Simulation summary

1. NiCu2GeP4 [I4/mmm]: r²SCAN+rVV10 calculated density 5.62 g/cm^3, energy relative to the most stable decomposition products 358 meV per atom, cohesive energy of the solid 3.82 eV atom⁻¹, N(E_F) 0.34 per eV per atom